Computed values

| formula | space group | system | functional | remark | result |
|---|---|---|---|---|---|
| RhPt2Ga2(11-20) slab | P-3m1, trigonal | 8.2 Å thin film | r²SCAN | - | mean NN distance 2.489 Å; height difference between the highest and lowest nuclei in the film 6.459 Å; shortest nearest-neighbor distance 2.470 Å |
| MgPbBr4 | P2/m, monoclinic | 2D sheet, 2-layer | HSE06+D3 | - | mean NN distance 2.755 Å; thickness between the outermost atoms 9.686 Å; mean interlayer spacing ⟨d⟩ 6.462 Å |
| LaBi2Sb2(100) slab | Cmcm, orthorhombic | 9.0 Å thin film | GGA-PBEsol | - | mean NN distance 3.102 Å; height difference between the highest and lowest nuclei in the film 8.153 Å; shortest nearest-neighbor distance 2.958 Å |
| HfTaS2Se2 | Cm, monoclinic | 2D sheet, 2-layer | r²SCAN+D3(BJ) | - | mean NN distance 2.526 Å; thickness between the outermost atoms 9.173 Å; mean interlayer spacing ⟨d⟩ 6.074 Å |
| Sc6IrCo5(010) slab | Cmmm, orthorhombic | 19.7 Å thin film | r²SCAN | - | mean NN distance 2.690 Å; height difference between the highest and lowest nuclei in the film 17.83 Å; shortest nearest-neighbor distance 2.628 Å |
| TlFeBr3(001) slab | Pnma, orthorhombic | 22.6 Å thin film | HSE | - | mean NN distance 2.725 Å; height difference between the highest and lowest nuclei in the film 21.41 Å; shortest nearest-neighbor distance 2.509 Å |
| Y4C2Te(11-20) slab | R-3m, rhombohedral | 9.2 Å thin film | r²SCAN | - | mean NN distance 2.463 Å; height difference between the highest and lowest nuclei in the film 8.683 Å; shortest nearest-neighbor distance 2.272 Å |
| CaY2Au3(101) slab | P4/mmm, tetragonal | 10.1 Å thin film | r²SCAN | - | mean NN distance 2.977 Å; height difference between the highest and lowest nuclei in the film 8.758 Å; shortest nearest-neighbor distance 2.901 Å |
| Nb3CN2(10-10) slab | P-62m, hexagonal | 17.8 Å thin film | r²SCAN | - | mean NN distance 2.196 Å; height difference between the highest and lowest nuclei in the film 16.20 Å; shortest nearest-neighbor distance 2.056 Å |
| Sc4CNO2(100) slab | I4/mmm, tetragonal | 9.0 Å thin film | r²SCAN | - | mean NN distance 2.194 Å; height difference between the highest and lowest nuclei in the film 6.907 Å; shortest nearest-neighbor distance 2.160 Å |
| VTe2 | R3m, rhombohedral | 2D sheet, 4-layer | r²SCAN+D3(BJ) | - | mean NN distance 2.706 Å; thickness between the outermost atoms 24.25 Å; mean interlayer spacing ⟨d⟩ 6.928 Å |
| MnFeS3(010) slab | P21/m, monoclinic | 9.7 Å thin film | GGA-PBEsol | doubtful | mean NN distance 2.167 Å; height difference between the highest and lowest nuclei in the film 8.614 Å; shortest nearest-neighbor distance 2.093 Å |
| Ba2MgBi2(110) slab | Cmc21, orthorhombic | 9.6 Å thin film | HSE | - | mean NN distance 3.090 Å; height difference between the highest and lowest nuclei in the film 9.198 Å; shortest nearest-neighbor distance 2.857 Å |
| Mn8N | Fm-3m | (111) surface, 4.1 Å film | GGA-PBEsol | doubtful | mean NN distance 1.944 Å; height difference between the highest and lowest nuclei in the film 1.912 Å; shortest nearest-neighbor distance 1.836 Å |
| CrGa2Sb2(010) slab | Ibam, orthorhombic | 11.7 Å thin film | GGA-PBEsol | - | mean NN distance 2.640 Å; height difference between the highest and lowest nuclei in the film 9.602 Å; shortest nearest-neighbor distance 2.585 Å |
| VNi | - | (110) film, about 9 Å thick ({100} on the underlying cubic axes), with Pt for the outermost Ni | GGA-PBEsol | - | mean NN distance 2.517 Å; thickness between the outermost atoms 7.289 Å; distance from a substituent to the closest unsubstituted atom of the slab 2.550 Å |
| GdCuO3(100) slab | Pnma, orthorhombic | 6.2 Å thin film | GGA-PBEsol | - | mean NN distance 1.912 Å; height difference between the highest and lowest nuclei in the film 4.853 Å; shortest nearest-neighbor distance 1.812 Å |
| Ca2ScSbO6(010) slab | P21/c, monoclinic | 5.6 Å thin film | HSE | - | mean NN distance 1.986 Å; height difference between the highest and lowest nuclei in the film 4.868 Å; shortest nearest-neighbor distance 1.892 Å |
| Rh2Co3(101) slab | I4/mmm, tetragonal | 5.1 Å thin film | GGA-PBEsol | - | mean NN distance 2.382 Å; height difference between the highest and lowest nuclei in the film 4.349 Å; shortest nearest-neighbor distance 2.266 Å |
| RbNbAsO5Cl(100) slab | P4/nmm, tetragonal | 10.0 Å thin film | HSE | - | mean NN distance 1.908 Å; height difference between the highest and lowest nuclei in the film 9.818 Å; shortest nearest-neighbor distance 1.621 Å |
| Fe2Co(10-10) slab | P-3m1, trigonal | 6.9 Å thin film | GGA-PBEsol | - | mean NN distance 2.338 Å; height difference between the highest and lowest nuclei in the film 5.603 Å; shortest nearest-neighbor distance 2.264 Å |
| ordered Sc0.5In0.5N(11-20) slab | P3m1, trigonal | 7.1 Å thin film | HSE | - | mean NN distance 2.054 Å; height difference between the highest and lowest nuclei in the film 5.440 Å; shortest nearest-neighbor distance 1.948 Å |
| ordered In0.25Ga0.75N(100) slab | I-42m, tetragonal | 6.9 Å thin film | HSE | - | mean NN distance 1.888 Å; height difference between the highest and lowest nuclei in the film 6.182 Å; shortest nearest-neighbor distance 1.472 Å |
| HfTaGaC | P-3m1 | (10-10) surface, 13.7 Å film | r²SCAN | - | mean NN distance 2.334 Å; height difference between the highest and lowest nuclei in the film 12.67 Å; shortest nearest-neighbor distance 2.129 Å |
| WMo2Ru3(11-20) slab | P-6m2, hexagonal | 5.5 Å thin film | r²SCAN | - | mean NN distance 2.572 Å; height difference between the highest and lowest nuclei in the film 3.792 Å; shortest nearest-neighbor distance 2.552 Å |
| HfZr2MoC4(11-20) slab | R3m, rhombohedral | 8.1 Å thin film | r²SCAN | - | mean NN distance 2.139 Å; height difference between the highest and lowest nuclei in the film 6.514 Å; shortest nearest-neighbor distance 1.906 Å |
| CaWO4 | I41/a | (101) surface, 9.5 Å film | r²SCAN | - | mean NN distance 1.885 Å; height difference between the highest and lowest nuclei in the film 8.575 Å; shortest nearest-neighbor distance 1.776 Å |
| Fe5Sb4(110) slab | I4/m, tetragonal | 19.6 Å thin film | GGA-PBEsol | - | mean NN distance 2.487 Å; height difference between the highest and lowest nuclei in the film 17.92 Å; shortest nearest-neighbor distance 2.376 Å |
| Hf6PtSe2(10-10) slab | P-62m, hexagonal | 12.8 Å thin film | r²SCAN | - | mean NN distance 2.743 Å; height difference between the highest and lowest nuclei in the film 11.23 Å; shortest nearest-neighbor distance 2.606 Å |
| InGa3N2As2(010) slab | Cm, monoclinic | 3.6 Å thin film | r²SCAN | - | mean NN distance 2.022 Å; height difference between the highest and lowest nuclei in the film 2.934 Å; shortest nearest-neighbor distance 1.837 Å |
| CaNi2Cu4(101) slab | I4/mmm, tetragonal | 3.8 Å thin film | r²SCAN | - | mean NN distance 2.403 Å; height difference between the highest and lowest nuclei in the film 2.240 Å; shortest nearest-neighbor distance 2.285 Å |
| NbWMo2(100) slab | Immm, orthorhombic | 7.9 Å thin film | r²SCAN | - | mean NN distance 2.603 Å; height difference between the highest and lowest nuclei in the film 6.480 Å; shortest nearest-neighbor distance 2.458 Å |